crystal, system, theory, remark, energy barrier to the tetragonal phase [meV per formula unit]
polar Pca2₁ Hf0.5Zr0.5O2 containing Ba on 3.12% of cation sites together with compensating O-site vacancies on 1.56% of O sites, "(001) film, -3% biaxial strain, Zr16Hf15BaO63 SQS cell, homogeneous polarization switching via the tetragonal phase", r2SCAN+rVV10, not checked against measurements; the reversed state isn't stable, 63.1
polar Pca2₁ HfO2 containing Y on 12.5% of cation sites together with compensating O-site vacancies on 3.12% of O sites, "(001) film, +2% biaxial strain, Hf28Y4O62 SQS cell, homogeneous polarization switching via the tetragonal phase", r2SCAN+rVV10, not checked against measurements; the tetragonal structure is distorted; the reversed state isn't stable, 34.5